bare Ru(0001) versus amorphous HfO2 with 6.7 OH per nm², initial uptake of HfI4 after the inhibitor acetylacetone (enol) (100 Pa; a layer with a one-molecule gap in each cell wherever it stays), precursor at 10 Pa
functional: transition-state theory on optB88-vdW//r2SCAN+rVV10 (no better than guessing on published processes)
remark: r2SCAN+rVV10 missed its lab check on sticking probabilities; first steps on ideal surfaces, not a film's selectivity; one patch of a glass that a learned potential made; the limits are for a further step that takes 1 s or no time; this approach missed its lab check on selectivity; uptake on HfO2 is rough; uptake on Ru(0001) may be too high
log10 uptake-rate ratio, Ru(0001) over HfO2, at 150 °C (lower bound): 0.0
upper limit of log10(R_Ru(0001)/R_HfO2) for uptake at 150 °C: 3.1